Task: estimate the r²SCAN result for chalcopyrite AlGaP$_{2}$ (at 600 K).
Answer: median free path (heat carriers) 350 nm, median speed (heat carriers) 3.7 km/s and median lifetime (heat carriers) 92 ps

Task: estimate the r2SCAN+rVV10 result for SmOBr in P4/nmm (at 600 K).
Answer: lattice thermal conductivity 3.2 W/(m K), isotopically pure lattice thermal conductivity 3.2 W/(m K), lattice thermal conductivity in 100 nm grains 2.8 W/(m K), lattice thermal diffusivity 1.6 mm²/s, isochoric heat capacity 1.95 MJ/(m³ K) and heat capacity weighted anharmonic linewidth percent of frequency 3.3

Task: estimate the HSE06 with spin–orbit coupling result for positive charge carriers (holes) in ZrHf$_{2}$GeO$_{8}$ in I$\bar{4}$2m.
Answer: highest power factor over relaxation time (300 K) 21 ×10¹⁰ W/(m K² s), highest power factor over relaxation time (600 K) 41 ×10¹⁰ W/(m K² s) and highest power factor over relaxation time (900 K) 47 ×10¹⁰ W/(m K² s)

Task: estimate the r²SCAN result for RuAgO$_{4}$ in I$\bar{4}$ (remark: without LO-TO splitting).
Answer: highest zone-center phonon frequency 820 cm-1

Task: estimate the r2SCAN with spin–orbit coupling result for electrons in CaAlSiO4F in C2/c.
Answer: Seebeck coefficient at 900 K (doping 1e+18 per cm³) -548 μV/K, Seebeck coefficient at 900 K (doping 1e+19 per cm³) -351 μV/K and Seebeck coefficient at 900 K (doping 1e+20 per cm³) -167 μV/K

Q: What does r²SCAN give for Nb$_{14}$S$_{5}$ in Pnma?
A: The highest phonon frequency is 410 cm-1, the mean phonon frequency is 212 cm-1, the Debye temperature of the mean phonon frequency is 407 K, the widest phonon gap is 0 cm-1, the zero point energy is 39.4 meV/atom and the isochoric specific heat at 298 K is 0.294 J/(g K).

Task: estimate the r²SCAN result for InS in P$\bar{6}$m2.
Answer: powder d 18.3 pm/V, largest d with pump and harmonic polarised alike 26.6 pm/V and Miller ratio 0.127 pm/V

Task: estimate the HSE06 with spin–orbit coupling result for n-type conduction in In$_{2}$Te$_{2}$Se in Cc.
Answer: Seebeck coefficient at 900 K (doping 1e+18 per cm³) -469 μV/K, Seebeck coefficient at 900 K (doping 1e+19 per cm³) -287 μV/K and Seebeck coefficient at 900 K (doping 1e+20 per cm³) -181 μV/K